Calculated properties

1. a free-standing (001) film of 6 cation layers cut from tetragonal (P42/nmc) ZrO2, indexed on a 3.6 × 3.6 × 5.2 Å cell, with 2 × (O replaced by 2 F) on each face per 26 Å² cell: r²SCAN+rVV10 (remark: not checked against measurements; it may have no barrier to the lower form; only metastable) mean bond length of F bound to 3 cations (inside the film) 2.24 Å, mean Bader charge of F bound to 3 cations (inside the film) -0.81 e